With r2SCAN ΔSCF on r2SCAN+rVV10 geometries, we obtain for a Mo atom (in F5Mo; bonded to 5 F, and to O of the surface) of reacted MoF6 (split into F5Mo (on Hf and O) and F (on Hf)) on fluorinated monoclinic HfO2(001), with 7.6 bridging F per nm² (coverage 0.95 per nm²) (remark: not checked against measurements; one of several forms of this termination; the surface is metastable, as it has a lower form; other products may be lower; less sure, as electrons probably drifted into a level that the hole pulls down; less sure for a transition metal in a compound) a Mo 3d5/2 CLS relative to Mo coordinated to 6 F in an isolated MoF<sub>6</sub> molecule of -2.68 eV and a final-state effect on the Mo 3d5/2 core-electron binding energy shift from Mo bonded to 6 F in gaseous MoF<sub>6</sub> of -2.17 eV.
Calculations on a Mo atom (bonded to 2 O and 2 Cl, and to O of the surface) of intact adsorbed MoO2Cl2 on adsorbate-free In<sub>2</sub>O<sub>3</sub>(111) in the bixbyite structure (coverage = 0.56/nm2) with r2SCAN ΔSCF on r2SCAN+rVV10 geometries (remark: not checked against measurements; at best metastable, as a reacted form is lower; less sure, as electrons probably drifted into a level that the hole pulls down; less sure for a transition metal in a compound) yield a Mo 3d5/2 binding energy shift with respect to Mo bound to 2 O and 2 Cl atoms in gaseous MoO<sub>2</sub>Cl<sub>2</sub> of -2.00 eV and a final-state contribution to the Mo 3d5/2 core-level shift relative to Mo bonded to 2 O and 2 Cl in gas-phase MoO<sub>2</sub>Cl<sub>2</sub> of -2.08 eV.
With PBEsol ΔSCF on r2SCAN+rVV10 geometries, we obtain for a Mo atom (bonded to 5 Cl, and to 4 Ta of the surface) of intact adsorbed MoCl5 on clean Ta(110) (coverage = 0.81/nm2) (remark: not checked against measurements; at best metastable, as a reacted form is lower; less sure for a transition metal in a compound) a Mo 3d5/2 core-level shift vs. Mo bonded to 6 C in gaseous molybdenum hexacarbonyl (adsorbate-free surface work function added) of -2.24 eV.
With PBEsol ΔSCF on r2SCAN+rVV10 geometries, we obtain for a Mo atom (in Cl2MoO2; bonded to 2 O and 2 Cl, and to 2 F of the surface) of reacted MoO2Cl2 (turned into Cl2FMoO2 (with F from the slab, on F and Ti)) on fluorinated anatase TiO2(101), with 5.2 terminal F and 5.2 bridging F per nm² (coverage 0.86 per nm²) (remark: not checked against measurements; other products may be lower; less sure, as electrons probably drifted into a level that the hole pulls down; less sure for a transition metal in a compound) a Mo 3d5/2 binding energy shift with respect to Mo bound to 2 O and 2 Cl atoms in gaseous MoO<sub>2</sub>Cl<sub>2</sub> of 0.14 eV.